The reaction O-Ru(EtCp)* + H2O → O-Ru(OH)* + EtCpH (co-reactant's ligand exchange; following O-H* + Ru(EtCp)(dmpd) → O-Ru(EtCp)* + Hdmpd; the grafted Ru is bonded to one O and one OH of the surface; dmpd = 2,4-dimethylpentadienyl) on α-cristobalite SiO2(101) with single silanols (one OH per surface Si) at 4.9 per nm² (slab model with a 1.63 nm² lateral cell) was studied in transition-state theory on ωB97M-V//r2SCAN+rVV10 (remark: r2SCAN+rVV10 missed its lab check on barriers; a lower path may exist; a spin crossing wasn't calculated; the products lie above the transition state), where its log10 of the rate of crossing the barrier in s⁻¹ (from the gas at 1 Torr, per free site, 100 °C) equals -7.1, its log10 of the rate of crossing the barrier in s⁻¹ (from the gas at 1 Torr, per free site, 200 °C) equals -5.4, its log10 of the rate of crossing the barrier in s⁻¹ (from the gas at 1 Torr, per free site, 300 °C) equals -4.3, its log10 of the rate of crossing the barrier in s⁻¹ (from the gas at 1 Torr, per free site, 400 °C) equals -3.5, its log10 of the rate constant of crossing the barrier in s⁻¹ (from the adsorbed state, 100 °C) equals -6.5 and its log10 of the rate constant of crossing the barrier in s⁻¹ (from the adsorbed state, 200 °C) equals -2.7.